DFT results

Crystal; Space group; Functional; Result
In3GaAlP5; Cm; r²SCAN+D3(BJ)-ATM; calculated smallest direct gap 1.630 eV
Nb2WAu2; I4/mmm; GGA-PBEsol; "density of states within about 0.2 eV of the Fermi level 0.551 states/eV per atom; shear modulus (Hill average) 79.43 GPa; Young's modulus (Hill average) 212.9 GPa; elastic constant C11 306.6 GPa; elastic constant C12 199.0 GPa; elastic constant C13 168.9 GPa"